{"compound": "Ti3GaC", "space_group": "Cmcm", "method": "AM05", "remark": "doubtful: it includes the strain energy of another functional's geometry", "E_f [eV atom⁻¹]": -0.71}
{"compound": "NbRuTa", "space_group": "I4mm", "method": "r²SCAN", "E_f [eV atom⁻¹]": -0.28}
{"compound": "RhV", "space_group": "Cmmm", "method": "RPA@r2SCAN", "E_f [eV atom⁻¹]": -0.45}
{"compound": "C2MoSi", "space_group": "R3m", "method": "PET-OMAD-S (machine-learned potential)", "C44 [GPa]": 66.05, "ν_H": 0.326, "longitudinal sound velocity v_l (polycrystalline) [km/s]": 7.813, "v_t (polycrystal) [km/s]": 3.968, "Θ_D (elastic) [K]": 587.8}
{"compound": "In2NaRbSi2", "space_group": "P4mm", "method": "HSE06", "volume [A^3/atom]": 28.7}
{"compound": "Au2RhZn3", "space_group": "P4/mmm", "method": "rev-vdW-DF2", "near-Fermi-level density of states (DOS, window half-width ≈ 0.4 eV) [states/eV per atom]": 0.275}
{"compound": "Al8CoFeTi2", "space_group": "I4/mmm", "method": "r²SCAN", "C13 [GPa]": 97.80, "C33 [GPa]": 153.5, "C44 [GPa]": 132.8, "largest on-site spin moment [μB]": 1.184, "ν_H": 0.268, "longitudinal sound velocity v_l (polycrystalline) [km/s]": 7.209}
{"compound": "Cd5ZnS5Te", "space_group": "Cm", "method": "HSE06", "electron effective mass m* [m₀]": 0.13}